Formula; Theory; Remark; Result
Ni4B3/Ge(110) metal-semiconductor junction; r2SCAN; -; γ_int 0.95 J m⁻²
hexagonal LiNbO2(0001)/orthorhombic Ca2SnO4(010); r²SCAN+rVV10 with HSE06 band edges; -; "hole barrier from the film into the substrate 3.40 eV; electron barrier from the substrate into the film 1.28 eV"
P63/mcm Ti5Si3(10-10) on Fd-3m YIr2(110); r²SCAN+rVV10; -; "interface separation energy 5.78 J m⁻²; minimum interfacial distance 2.31 Å; ΔΦ (film relative to the substrate) -0.80 eV"
amorphous Lu0.7Hf0.3O1.65 on 4H-SiC; dielectric-dependent PBE0; a learned potential made the glass; theoretical dielectric film band gap (Eg) 5.794 eV